Calculated properties

Task: estimate the r²SCAN result for the Shockley partial of 30° character in CdTe in #216 (b = 1/6⟨112⟩, line direction ⟨110⟩, slip plane (111), lowest-energy core found, periodic dislocation dipole, core separation 22 Å) (remark: not checked against measurements).
Answer: shortest Cd-Te bond (at the Cd core) 2.75 Å and longest Cd-Te bond (at the Cd core) 2.91 Å